Simulation summary

Ni replacing Al in zinc-blende aluminum arsenide in F-43m was studied in r²SCAN, where its distance from the Ni atom to its nearest neighbour, As (charge -1) equals 2.36 Å, its displacement of the Ni atom from the lattice site (charge -1) equals 0.12 Å, its distance from the Ni atom to its nearest neighbour, As (charge -2) equals 2.34 Å and its displacement of the Ni atom from the lattice site (charge -2) equals 0.04 Å.